DFT results

| crystal | symmetry | theory | result |
|---|---|---|---|
| BaZrSb2O8 | P-3m1 | GGA-PBEsol | shear modulus (Hill average) 22.64 GPa; Young's modulus (Hill average) 60.26 GPa; elastic constant C11 111.9 GPa; elastic constant C12 70.78 GPa; elastic constant C13 25.18 GPa |
| BaSr2CoSi2O8 | P-3m1 | rigid-ion Morse (force field) | shear modulus (Hill average) 46.13 GPa; Young's modulus (Hill average) 117.9 GPa; elastic constant C11 151.5 GPa; elastic constant C12 64.97 GPa; elastic constant C13 36.04 GPa; elastic constant C33 221.7 GPa |